Calculated properties

| Crystal | Symmetry | Method | Aggregate compressional wave velocity V_P [km s⁻¹] | Transverse wave speed c_T in a polycrystalline solid [km s⁻¹] | Debye temperature derived from elastic moduli [K] |
|---|---|---|---|---|---|
| Zr₂Lu₂S₇ | Fd3̄m, #227 | SevenNet-l3i5 (machine-learned potential) | 4.867 | 2.332 | 273.7 |
| K2HfTaO6 | Fm-3m | SevenNet-l3i5 (machine-learned potential) | 6.471 | 3.509 | 486.0 |
| GaLa₂Si₃ | Pmm2, #25 | DFT (PBEsol) | 4.991 | 2.721 | 325.8 |
| GaZn₂La₃ | Cmmm, #65 | DFT (PBEsol) | 3.582 | 1.918 | 217.4 |
| Al₃CuLa₂ | Cm, #8 | DFT (PBEsol) | 4.603 | 2.732 | 322.1 |
| Cs2HgSe | Fm-3m | SevenNet-0 (machine-learned potential) | 2.112 | 1.133 | 109.7 |
| MnSb2 | I4/mcm | DFT (PBEsol) | 3.663 | 1.936 | 238.5 |
| ZnMgRb₂F₆ | Fm3̄m, #225 | PET-MAD-S 1.6 (machine-learned potential) | 5.443 | 3.120 | 432.6 |
| ordered Hf₀.₂₅Zr₀.₇₅C | Pm3̄m, #221 | DFT (PBEsol) | 7.601 | 4.621 | 653.1 |
| In₂Zn₂Lu₃Y | P4̄m2, #115 | r2SCAN meta-GGA | 3.671 | 2.028 | 235.7 |
| Sn₃InBa₂ | Cm, #8 | DFT (PBEsol) | 2.947 | 1.551 | 162.6 |
| Si₃Sb₄ | Fd3̄m, #227 | PET-MAD-S 1.6 (machine-learned potential) | 3.831 | 1.600 | 182.1 |